Computed values

1. 4H-SiC (P63mc, hexagonal), complex formed by a Ga substitutional on Si and a Mg substitutional on Si, 4H polytype, charge 0, spin 3/2, on the hexagonal site of Si and the quasi-cubic site of Si, about Cs symmetry, nucleus: C with 3 Si at 1.85 to 1.87 Å and 1 Mg at 2.12 Å, 3.52 Å from the atom with the most spin, mean of 2 alike: PBEsol on HSE06 geometries isotropic HFCC for ¹³C 6.67 MHz, anisotropic ¹³C HFC A_aniso (A∥ = A_iso + 2A_aniso) 9.49 MHz, spin density integrated over the atom's Voronoi cell 0.323 electrons